Task: estimate the DFT (r2SCAN) result for In4AlSb5 (R3m).
Answer: hole mass (harmonic mean over directions) 0.058 m_e